Crystal; Symmetry; Case; Functional; Remark; Result
α-Al2O3 (surface orientation (0001), no adsorbates); -; ordered monolayer of the amine C10H6F17N (R-NH2 → RNH2*, R = 1H,1H,2H,2H-perfluorodecyl); optB88-vdW on rev-vdW-DF2 geometries; this kind of calculation missed its lab check; SAM packing density with the lowest energy per adsorbate (2.04 vs 2.56 vs 3.41) 2.04 molecules/nm²
hydrogenated amorphous silicon carbonitride (SiCN:H) with 39% H (modelled as Si36N22C28H54); -; one H2 molecule, at one cell's lowest site, centred 2.4 Å from the nearest atom of the undisturbed glass, closest contact H to H 2.39 Å, at rest; r2SCAN+rVV10; the glass is a bond-switching model; "largest harmonic wavenumber of the guest species with the host immobilized 4300 cm^-1; 2nd highest harmonic vibrational wavenumber of the guest in the rigid glass 360 cm^-1; 3rd highest harmonic vibrational wavenumber of the guest in the rigid glass 340 cm^-1; 4th highest harmonic vibrational wavenumber of the guest in the rigid glass 210 cm^-1; 5th highest harmonic vibrational wavenumber of the guest in the rigid glass 150 cm^-1"
F on O's site in amorphous Ga-Zn oxide (Ga:Zn = 1:2); -; at an O site originally bonded to Ga at 1.92 Å, Zn at 1.96 Å, Zn at 1.99 Å, Zn at 2.09 Å, Fermi level at the conduction band minimum, against ½F2 and ½O2; DD-PBE0; "a learned potential made the glass; not checked against measurements; one site in one model; includes a lasting rearrangement of the glass"; E_f (q = +1) -0.25 eV
gaseous RhH(PF3)2; -; name: hydridobis(trifluorophosphine)rhodium; binary-encounter-Bethe (BEB) theory on Hartree-Fock orbitals with an ωB97M-V threshold; "not checked against measurements; Hartree-Fock's electronic state may differ from DFT's"; "total electron impact ionisation cross-section at 10 eV 0.132 Å²; total electron impact ionisation cross-section at 12 eV 0.539 Å²; total electron impact ionisation cross-section at 15 eV 1.54 Å²; total electron impact ionisation cross-section at 20 eV 3.48 Å²; total electron impact ionisation cross-section at 30 eV 8.03 Å²; total electron impact ionisation cross-section at 50 eV 12.9 Å²"
N2H4(ads) → NH2NH(ads) + H(ads) on Mo(110) at a (CH3)3CN precoverage of 1.7 nm⁻²; -; 1.75 nm² surface supercell; harmonic transition-state theory on rev-vdW-DF2; "this method missed its lab check on clean surfaces' barriers; any barrier to entering the layer is left out"; common logarithm of the reaction probability per surface collision from the gas phase at 300 °C, layer blocking not included 0.0
free-standing TiO2(001) thin film (rutile, P42/mnm, 16 cation layers); -; before adsorption; one-shot HSE06 on r2SCAN+rVV10 orbitals and geometries; not checked against measurements; γ_surf (mean of both faces) 1.35 J/m^2
amorphous InGaZnO4 (cooled at 3 K/ps); -; "O atom (bonded to 2 In and 1 Ga; 3.51 Å from the defect) at interstitial H (charge -1; as H on metal; nearest metals Zn at 1.8 Å, In at 1.9 Å, Zn at 2.5 Å, In at 3.4 Å and Zn at 3.5 Å)"; r²SCAN; "such values missed their lab check; a learned potential made the glass; usually not the lowest form at this charge; includes a lasting rearrangement of the glass"; "¹⁷O C_Q 5.64 MHz; asymmetry parameter of the nuclear quadrupole interaction 0.17"
pair of neutral Ca and Ta atoms in vacuum; -; spin-polarized (unrestricted), lowest state found; scalar-relativistic r2SCAN; spin-contaminated, so the true ground state's may differ; "Nα − Nβ at R = 2.2 Å 5; Nα − Nβ at R = 2.4 Å 5"
Σ53 (950)[001] symmetric tilt grain boundary in bcc Ta; -; -; RPBE; "not checked against measurements; may depend on the cell's size"; W_sep 3.35 J/m^2
wurtzite AlN; P63mc; Cd on Al's site, net spin 2 μB at charge +1 and 1 μB at charge 0; r²SCAN; this method missed its lab check; "transition level ε(+/0) measured from the VBM 0.03 eV; transition level ε(+/0) measured down from the CBM 4.88 eV"
Σ5 (001) twist grain boundary in fluorite CoSi2; -; -; RPBE; "not checked against measurements; may include another fault beside the boundary; a lower structure may exist"; excess energy of the grain boundary per unit area 1.072 J/m^2
aqueous Si(OH)2F-OSi(OH)3 + H2F3⁻ reaction (Si–O cleavage, SiO2 cluster model); -; 3 additional explicit waters, etchant concentration 1 mol/L, associative mechanism, alternative to the lowest-energy path located; ωB97M-V/SMD//B3LYP-D4; this method missed its lab check; Gibbs free energy barrier at 25 °C (largest rise from the reactants or any preceding minimum) 27.2 kJ mol⁻¹